Task: estimate the GGA-PBEsol result for ZnPb2Sn2Te5 (space group Cm) (remark: doubtful: a reported test of magnetic order or of stability may not show what is said of it).
Answer: directional harmonic mean hole mass ⟨1/m_h*⟩⁻¹ 0.231 m_e

Q: What does r²SCAN give for Si substituting for O in corundum-type Ti2O3 (space group R-3c) (1 in 24) (remark: doubtful: the average over energy may be far from the value at the Fermi level itself, and can even change the other way)?
A: The DOS within ~0.4 eV of E_F is 0.471 states/eV per atom.

Q: What does GGA-PBEsol give for Au3InSbBi(001) surface (space group P2_1/m) (8.8 Å film)?
A: The surface formation energy is 0.47 J m-2.

Q: What does HSE give for Pt4NiAg(101) surface (space group P4/mmm) (8.0 Å film)?
A: The magnetization M is 0.39 μB per atom.

Task: estimate the HSE result for CrWCN(11-20) surface (space group P3m1) (8.4 Å film).
Answer: electron work function 4.69 eV

Task: estimate the revTPSS result for Zn2SnSe4 (space group P-42m).
Answer: cell volume per atom 24.9 Å3/atom

Q: What does GGA-PBEsol give for Ni2GaS3 (space group Cc) (remark: without LO-TO splitting)?
A: The ω_max(Γ) is 368 cm^-1.

Q: What does HSE give for TiBi2(101) surface (space group I4/mcm) (8.9 Å film)?
A: The DOS within ~0.2 eV of E_F is 0.506 states/eV per atom.